rev-vdW-DF2//r²SCAN+rVV10 run on bare W(110) slab, tetrakis(dimethylamido)hafnium adsorbed on a full inhibitor layer of octylphosphonic acid (bound by OctPO3H2 → PC8H18O3* + ½ H2; 5.4 per nm²), less one molecule per cell,, supercell area of 1.48 nm² (remark: not checked against measurements; the reference layer relaxed to a lower form) finished: molecular ΔE_ads (negative for binding) = -0.48 eV
optB88-vdW//r²SCAN+rVV10 run on bare cubic TaN(100), distorted, (cyclopentadienyl)tris(dimethylamido)hafnium adsorbed, 1.54 nm² cell (remark: not checked against measurements; a structure isn't fully relaxed; includes a rearrangement of the surface; its electronic state is in doubt; the ideal slab's distortion is peculiar to this cell) finished: molecular ΔE_ads (negative for binding) = -3.21 eV
r²SCAN+rVV10 run on disordered RuO2 layer on Ru(0001), with 3.8 OH per nm² (a model of ruthenium's native oxide), tetrakis(dimethylamido)hafnium adsorbed on a full inhibitor layer of pyridine (bound by pyridine → pyridine*; 1.9 per nm²), less one molecule per cell,, 1.57 nm² cell (remark: not checked against measurements; one patch of a glass that a learned potential made) finished: molecular ΔE_ads (negative for binding) = -2.05 eV
optB88-vdW//r²SCAN+rVV10 run on methylated amorphous SiO2 (a model of SiOCH), with 2.8 Si-CH3 and 1.4 OH per nm², bis(cyclopentadienyl)nickel adsorbed on a full inhibitor layer of (dimethylamino)trimethylsilane (bound by SiMe3(NMe2) + H* → SiC3H9* + C2H7N; 0.7 per nm²), 1.45 nm² cell (remark: not checked against measurements; one patch of a glass that a learned potential made; the slab may have a lower form) finished: molecular ΔE_ads (negative for binding) = -0.76 eV
optB88-vdW//r²SCAN+rVV10 run on bare Cu(111) slab, hydridodimethylaluminium adsorbed on a full inhibitor layer of butanethiol (bound by BuSH → C4H9S* + ½ H2; 6.1 per nm²), supercell area of 1.48 nm² (remark: not checked against measurements) finished: molecular ΔE_ads (negative for binding) = -0.43 eV
r²SCAN+rVV10 run on bare TiN(100) surface, Mo(CO)6 adsorbed on a full inhibitor layer of 3-hexyne (bound by hexyne → C6H9* + ½ H2; 2.8 per nm²), less one molecule per cell,, supercell area of 1.78 nm² (remark: not checked against measurements) finished: molecular ΔE_ads (negative for binding) = -0.98 eV
rev-vdW-DF2//r²SCAN+rVV10 run on bare Pt(111) slab, methoxo(methyl)bis(methylcyclopentadienyl)hafnium adsorbed, supercell area of 1.07 nm² (remark: this method missed its lab check on desorption; its electronic state is in doubt) finished: molecular ΔE_ads (negative for binding) = -1.74 eV
rev-vdW-DF2//r²SCAN+rVV10 run on w-CoO(0001) with a bridging OH density of 5.7 × 10¹⁴ cm⁻² (Co native oxide model), bis(ethylcyclopentadienyl)ruthenium adsorbed on a full inhibitor layer of butylphosphonic acid (bound by BuPO3H2 → PC4H10O3* + H*; 2.8 per nm²), supercell area of 1.40 nm² (remark: not checked against measurements; this method nearly closes the oxide's gap) finished: molecular ΔE_ads (negative for binding) = -0.87 eV
rev-vdW-DF2//r²SCAN+rVV10 run on bare Mo(110) slab, bis(acetylacetonato)dicarbonylruthenium adsorbed, supercell area of 1.54 nm² (remark: this method missed its lab check on desorption; the adsorbed molecule has a nearly broken bond) finished: molecular ΔE_ads (negative for binding) = -4.89 eV
rev-vdW-DF2//r²SCAN+rVV10 run on Cu2O(100) with 5.6 bridging OH per nm² (a model of copper's native oxide), carrying the product of Ru(C6H6)(chd) → C12H13Ru* + H* (by C-H scission, and then H2O leaves to the gas, taking the surface's OH with it), H2 adsorbed, supercell area of 1.43 nm² (remark: not checked against measurements; the precursor's own reaction is doubtful) finished: molecular ΔE_ads (negative for binding) = -0.10 eV
r²SCAN+rVV10 run on amorphous HfO2 with 6.7×10¹⁴ OH/cm², tetraisopropoxohafnium adsorbed on a full inhibitor layer of (dimethylamino)trimethylsilane (bound by SiMe3(NMe2) + H* → SiC3H9* + C2H7N; 2.5 per nm²), less one molecule per cell,, supercell area of 1.19 nm² (remark: not checked against measurements; one patch of a glass that a learned potential made) finished: molecular ΔE_ads (negative for binding) = -1.24 eV
optB88-vdW//r²SCAN+rVV10 run on bare Ru(0001) slab, HfCl4 adsorbed on a full inhibitor layer of octylphosphonic acid (bound by OctPO3H2 → PC8H18O3* + ½ H2; 5.7 per nm²), supercell area of 1.57 nm² (remark: not checked against measurements; includes a rearrangement of the surface) finished: molecular ΔE_ads (negative for binding) = -0.51 eV
r²SCAN+rVV10 run on adsorbate-free (010) face of NiSi (Miller indices referred to the Pnma cell with b shortest), tricarbonyl(2,3-dimethylbutadiene)ruthenium adsorbed, supercell area of 1.13 nm² (remark: not checked against measurements; a lower, reacted state exists; includes a rearrangement of the surface; the slab has a lower form) finished: molecular ΔE_ads (negative for binding) = -2.17 eV
RPBE//r²SCAN+rVV10 run on bare Rh(111), tricarbonyl(trimethylenemethane)ruthenium adsorbed, 0.99 nm² cell (remark: not checked against measurements; its electronic state is in doubt; r2SCAN+rVV10's magnetism here may be an artefact) finished: molecular ΔE_ads (negative for binding) = -0.77 eV
HSE06-D3(BJ)//r²SCAN+rVV10 run on amorphous WO3 with 4.1 OH per nm² (a model of tungsten's native oxide), MoCl5 adsorbed on a full inhibitor layer of ethanol (bound by EtOH + OH* → C2H5O* + H2O; 3.4 per nm²), 1.46 nm² cell (remark: not checked against measurements; one patch of a glass that a learned potential made) finished: molecular ΔE_ads (negative for binding) = -1.11 eV
r²SCAN+rVV10 run on amorphous Ta2O5 with 4.7 OH per nm², carrying the product of O-H* + Ru(acac)3 → O-Ru(acac)2* + Hacac, H2 adsorbed, supercell area of 1.27 nm² (remark: not checked against measurements; a structure isn't fully relaxed; one patch of a glass that a learned potential made; the slab has a lower form) finished: molecular ΔE_ads (negative for binding) = -0.74 eV
rev-vdW-DF2//r²SCAN+rVV10 run on amorphous Al2O3 with 7.2×10¹⁴ OH/cm², bis(tert-butylimido)bis(dimethylamido)molybdenum adsorbed on a full inhibitor layer of acetic acid (bound by AcOH + OH* → C2H3O2* + H2O; 5.4 per nm²), less one molecule per cell,, supercell area of 1.11 nm² (remark: not checked against measurements; crowded by its periodic images; one patch of a glass that a learned potential made; the reference layer relaxed to a lower form; the slab has a lower form) finished: molecular ΔE_ads (negative for binding) = -0.99 eV
optB88-vdW//r²SCAN+rVV10 run on bare Ir(111), HfCl4 adsorbed on a full inhibitor layer of (dimethylamino)trimethylsilane (bound by SiMe3(NMe2) → SiC5H14N* + ½ H2; 1.9 per nm²), 1.59 nm² cell (remark: not checked against measurements; the inhibitors move aside, over an unknown barrier) finished: molecular ΔE_ads (negative for binding) = -0.77 eV
rev-vdW-DF2//r²SCAN+rVV10 run on amorphous MoO3 with 4.1 OH per nm² (a model of molybdenum's native oxide), carrying the product of O-H* + MoF6 → O-MoF5* + HF, H2 adsorbed, 1.46 nm² cell (remark: not checked against measurements; one patch of a glass that a learned potential made; the precursor's own reaction is doubtful) finished: molecular ΔE_ads (negative for binding) = -0.08 eV
HSE06-D3(BJ)//r²SCAN+rVV10 run on amorphous Si3N4 with 4.3 NH2 and 4.3 NH per nm², tetrakis(dimethylamido)hafnium adsorbed on a full inhibitor layer of (3-aminopropyl)triethoxysilane (bound by APTES → SiC9H22NO3* + H*; 1.7 per nm²), less one molecule per cell,, 1.16 nm² cell (remark: not checked against measurements; one patch of a glass that a learned potential made; the slab has a lower form) finished: molecular ΔE_ads (negative for binding) = -1.02 eV
r²SCAN+rVV10 run on (NH2 + H)/Si(100)-(2×1) (1 NH2 and 1 H per dimer, all NH2 on the same side of the row), RuO4 adsorbed, supercell area of 1.18 nm² (remark: not checked against measurements; a lower, reacted state exists; an electron probably moves on adsorption) finished: molecular ΔE_ads (negative for binding) = -0.70 eV
rev-vdW-DF2//r²SCAN+rVV10 run on bare Ge(100), with buckled dimers (p(2×2)), (tert-butyl)phosphine adsorbed, 1.28 nm² cell (remark: this method missed its lab check on desorption) finished: molecular ΔE_ads (negative for binding) = -1.26 eV
r²SCAN+rVV10 run on bare NiAl(110) surface, MoCl5 adsorbed on a full inhibitor layer of butanethiol (bound by BuSH → C4H9S* + ½ H2; 6.5 per nm²), less one molecule per cell,, supercell area of 0.92 nm² (remark: not checked against measurements; the adsorbed precursor is ionized, so this holds only at about one per cell; the reference layer relaxed to a lower form) finished: molecular ΔE_ads (negative for binding) = -1.68 eV